DFT results

Q: What does PBEsol+SOC give for the (110) facet of Ni4 Rh1 in #87 (4.0-Å-thick slab)?
A: The density of states within about 0.2 eV of the Fermi level is 2.082 states/eV per atom, the largest spin moment on one atom is 0.823 μB and the largest orbital moment on one atom, in size is 0.079 μB.

Task: estimate the PBEsol result for the (0001) surface of Mg2RuIn in P63/mmc (12.5 Å film).
Answer: density of states within about 0.2 eV of the Fermi level 0.702 states/eV per atom